{"compound": "amorphous Zn14Hf6Si5Te75 oxide", "method": "r2SCAN", "remark": "a learned potential made the glass", "DC dielectric constant": 18.1}
{"compound": "Ge32Se68 glass (at.%)", "method": "r2SCAN+rVV10", "remark": "a learned potential made the glass", "ρ [g/cc]": 4.142, "Young's modulus E [GPa]": 15.6, "mean coordination number ⟨r⟩": 2.64, "bond length averaged over all bonds [Å]": 2.380, "ΔE_f [eV atom⁻¹]": -0.193}
{"compound": "(Y2O3)0.887(HfO2)0.113 glass", "method": "r2SCAN+rVV10", "remark": "a learned potential made the glass", "ρ [g/cc]": 5.397, "Young's modulus E [GPa]": 116, "avg. CN of cations": 6.05, "bond length averaged over all bonds [Å]": 2.272, "ΔE_f [eV atom⁻¹]": -3.82}
{"compound": "amorphous As24Sb22Ge5Se49", "method": "r2SCAN+rVV10", "remark": "a learned potential made the glass", "ρ [g/cc]": 4.919, "Young's modulus E [GPa]": 19.1, "mean coordination number ⟨r⟩": 2.62, "bond length averaged over all bonds [Å]": 2.548, "ΔE_f [eV atom⁻¹]": -0.0965}
{"compound": "amorphous In71Ga16Zn13 oxide", "method": "r2SCAN+rVV10", "remark": "a learned potential made the glass", "ρ [g/cc]": 6.650, "Young's modulus E [GPa]": 114, "avg. CN of cations": 5.38, "bond length averaged over all bonds [Å]": 2.114, "ΔE_f [eV atom⁻¹]": -1.80}
{"compound": "(SnO2)0.677(ZrO2)0.265(Ga2O3)0.058 glass", "method": "r2SCAN+rVV10", "remark": "a learned potential made the glass", "ρ [g/cc]": 6.099, "Young's modulus E [GPa]": 125, "avg. CN of cations": 5.91, "bond length averaged over all bonds [Å]": 2.072, "ΔE_f [eV atom⁻¹]": -2.22}
{"compound": "Si15Sb18Te67 glass (at.%)", "method": "r2SCAN+D3", "remark": "a learned potential made the glass", "formation energy E_f [eV atom⁻¹]": 0.0127}
{"compound": "Si52N31H17 glass (ρ = 2.499 g/cm³)", "method": "r2SCAN with HSE06's shift", "remark": "a learned potential made the glass; this method failed a lab check: refractive index", "refractive index at 633 nm": 2.821}
{"compound": "amorphous In54Sn30Zn16 oxide", "method": "r2SCAN", "remark": "a learned potential made the glass", "DC dielectric constant": 15.5}
{"compound": "N50Si50 glass (ρ = 3.029 g/cm³)", "method": "r2SCAN", "remark": "a learned potential made the glass", "DC dielectric constant": 10.8}
{"compound": "amorphous Si24Se76", "method": "r2SCAN+rVV10", "remark": "a learned potential made the glass", "ρ [g/cc]": 3.504, "Young's modulus E [GPa]": 10.9, "mean coordination number ⟨r⟩": 2.48, "bond length averaged over all bonds [Å]": 2.305, "ΔE_f [eV atom⁻¹]": -0.275}
{"compound": "amorphous Al68Sr32 oxynitride with 21% N", "method": "r2SCAN with HSE06's shift", "remark": "a learned potential made the glass", "theoretical optical band gap (Tauc) [eV]": 4.26, "refractive index at 633 nm": 1.785}
{"compound": "In15Ge21Te64 glass (at.%)", "method": "r2SCAN", "remark": "a learned potential made the glass", "DC dielectric constant": 31.0}
{"compound": "amorphous Si54Al34P12 oxide", "method": "r2SCAN", "remark": "a learned potential made the glass", "DC dielectric constant": 4.75}
{"compound": "(HfO2)0.556(Al2O3)0.183(SiO2)0.26 glass", "method": "r2SCAN", "remark": "a learned potential made the glass", "DC dielectric constant": 12.0}
{"compound": "amorphous Hf71Si21Sc8 oxide", "method": "r2SCAN with HSE06's shift", "remark": "a learned potential made the glass", "theoretical optical band gap (Tauc) [eV]": 5.68, "refractive index at 633 nm": 1.968}
{"compound": "amorphous Si62Al38 oxynitride with 57% N", "method": "r2SCAN+rVV10", "remark": "a learned potential made the glass", "ρ [g/cc]": 2.960, "Young's modulus E [GPa]": 194, "avg. CN of cations": 4.11, "bond length averaged over all bonds [Å]": 1.765, "ΔE_f [eV atom⁻¹]": -1.91}
{"compound": "(Ga2O3)0.32(In2O3)0.32(ZnO)0.361 glass", "method": "r2SCAN with HSE06's shift", "remark": "a learned potential made the glass", "refractive index at 633 nm": 2.020}
{"compound": "In12Ge40Se48 glass (at.%)", "method": "r2SCAN with HSE06's shift", "remark": "a learned potential made the glass; this method failed a lab check: Tauc gap, between like materials", "theoretical optical band gap (Tauc) [eV]": 0.495}
{"compound": "Ge18Sb31Se51 glass (at.%)", "method": "r2SCAN with HSE06's shift", "remark": "a learned potential made the glass", "refractive index at 1550 nm": 3.414}
{"compound": "(SiO2)0.764(CaO)0.188(P2O5)0.047 glass", "method": "r2SCAN", "remark": "a learned potential made the glass", "DC dielectric constant": 5.48}
{"compound": "amorphous Ga25Ge14Se61", "method": "r2SCAN with HSE06's shift", "remark": "a learned potential made the glass", "refractive index at 1550 nm": 2.628}
{"compound": "(Nb2O5)0.77(TiO2)0.23 glass", "method": "r2SCAN+rVV10", "remark": "a learned potential made the glass", "avg. CN of cations": 5.55, "bond length averaged over all bonds [Å]": 1.952, "ΔE_f [eV atom⁻¹]": -2.88}
{"compound": "(SiO2)0.701(Na2O)0.182(B2O3)0.117 glass", "method": "r2SCAN+rVV10", "remark": "a learned potential made the glass", "bond length averaged over all bonds [Å]": 1.858, "ΔE_f [eV atom⁻¹]": -2.75}